First-principles data

Compound & Space group & Case & Theory & E_vac − EF [eV] \\
\hline
CeCu2Si2 & - & (100) thin film, approximately 8 Å thick, with La on the outermost Ce sites & LDA+U & 4.0 \\
(1 1 0)-oriented Rh2NiGe surface & Fm-3m & 8.3 Å thick film & vdW-DF-C09 & 4.8 \\